First-principles data

## Mg2Ti6Zn in I4/mmm, spin-orbit: if heavy
r2SCAN results
logarithmic mean energy of the phonons that couple in r2SCAN, with any correction for spin-orbit coupling: 19.3 meV
London penetration depth without defects in r2SCAN, with any correction for spin-orbit coupling: 98 nm
coherence length without defects in r2SCAN, with any correction for spin-orbit coupling: 58 nm
spread of the superconducting gap over the Fermi surface in r2SCAN, with any correction for spin-orbit coupling: 157 %
product of λ and the phonons' mean square energy in r2SCAN, with any correction for spin-orbit coupling: 344 meV²

## Ba<sub>3</sub>PbO in P6<sub>3</sub>/mmc, (20-21) surface plane
r2SCAN results
work function: 2.39 eV

## Mo<sub>5</sub>SiP<sub>4</sub> in P-6m2
r2SCAN results
volume: 14.5 Å³/atom

## Cd<sub>3</sub>Be<sub>11</sub>Te<sub>14</sub> in P-4m2
r²SCAN+rVV10 results
volume: 24.9 Å³/atom

## ScSbO4 in Pnc2
r2SCAN results
lattice thermal conductivity in its best direction at 300 K by the Boltzmann equation in r2SCAN: 19.22 W/(m K)
ratio of the lattice thermal conductivity to the linear expansion at 300 K in r2SCAN: 4.25 MW/m

## ZnAl<sub>6</sub>Si<sub>2</sub> in C2/m, spin-orbit: if heavy
r²SCAN with the coupling to phonons results
Sommerfeld coefficient γ in r2SCAN, with any correction for spin-orbit coupling: 13.44 mJ/(mol K²)

## Mg<sub>2</sub>HgZnTe<sub>4</sub> in I-4, (100) surface plane
r²SCAN+rVV10 results
surface energy: 0.55 J/m2

## HgZnO<sub>2</sub> in I-4m2, (211) surface plane
r²SCAN+rVV10 results
remark: may be polar
surface energy: 0.63 J/m2

## Ni<sub>3</sub>PdZn<sub>4</sub> in I4/mmm
r2SCAN results
phonon-limited resistivity at 300 K: 4.2 μΩ cm

## AlZr<sub>2</sub>S<sub>4</sub> in Fd-3m
r2SCAN results
width of the clear window above the lowest plasmon: 0.00 eV
width of the hyperbolic range of photon energy: 0.00 eV
chroma C*: 5
lightness L*: 41
redness a*: 4
yellowness b*: -3

## InP<sub>4</sub>N<sub>6</sub> in C2/m
r2SCAN results
bulk modulus: 75 GPa

## Ta<sub>2</sub>Nb<sub>2</sub>C<sub>3</sub>S<sub>2</sub> in R3m
r²SCAN+D4 results
bulk modulus: 103 GPa

## LaPdBi in F-43m, temperature: 300, mass of: La, mass: 227.0
Boltzmann equation in the hybrid HSE06, with La's mass set to 227 results
mean lattice thermal conductivity at 300 K by the Boltzmann equation in HSE06, with one element's mass changed: 3.74 W/(m K)
lattice thermal conductivity in its best direction at 300 K by the Boltzmann equation in HSE06, with one element's mass changed: 3.74 W/(m K)
lattice thermal conductivity in its worst direction at 300 K by the Boltzmann equation in HSE06, with one element's mass changed: 3.74 W/(m K)
ratio of the best direction's lattice thermal conductivity to the worst's at 300 K by the Boltzmann equation in HSE06, with one element's mass changed: 1.00
mean lattice thermal conductivity with one isotope of each element at 300 K by the Boltzmann equation in HSE06, with one element's mass changed: 3.79 W/(m K)
mean width of the phonons, as a share of their frequency, at 300 K by the Boltzmann equation in HSE06, with one element's mass changed: 1.10 %

## ZnIn<sub>3</sub>SnP<sub>5</sub> in C222
r2SCAN results
density: 4.64 g/cm³
energy above competing phases: 8 meV/atom
cohesive energy: 3.21 eV/atom

## KSbTe2 in R-3m
r²SCAN+rVV10 results
energy of formation: -0.61 eV/atom

## InBi3Sb6 in R-3m, start: r²SCAN
G0W0@r²SCAN results
lifetime of electrons at 2 eV by G0W0: 13.2 fs
inelastic mean free path of electrons at 2 eV by G0W0: 14.5 nm
lifetime of holes at 2 eV by G0W0: 6.6 fs
inelastic mean free path of holes at 2 eV by G0W0: 5.4 nm
inelastic mean free path of electrons at 5 eV by G0W0: 2.4 nm

## ScHf<sub>5</sub>C<sub>6</sub> in P4/mmm
r²SCAN with the coupling to phonons results
Sommerfeld coefficient γ in r2SCAN: 7.47 mJ/(mol K²)

## Ca<sub>2</sub>SnGeTe<sub>4</sub> in Cmmm
r²SCAN+rVV10 results
bulk modulus: 46 GPa

## HgCdS<sub>2</sub> in I-42d
r²SCAN+rVV10 results
density: 6.19 g/cm³
energy above competing phases: 26 meV/atom
cohesive energy: 2.54 eV/atom

## nickel dioxide (NiO<sub>2</sub>) in Pa-3
r²SCAN+U results
largest atomic moment: 1.66 μB
magnetisation: 0.00 T
lead of parallel spins over the best other order: -16 meV per magnetic atom

## TiCrTc2 in Fm-3m
r²SCAN, from the optical spectrum results
plasma energy of the free electrons: 3.03 eV

## Cr20O29S in C2
r²SCAN+U results
shear modulus: 116 GPa
Young's modulus: 297 GPa

## LiCoGa<sub>2</sub> in Fm-3m
r²SCAN+rVV10 results
remark: the magnetic order is undecided
net moment: 0.00 μB/atom

## Lu2GeO5 in C2/c
DD-r²SCANH with spin-orbit coupling results
excess of the least direct gap over the band gap by DD-r2SCANH: 0.00 eV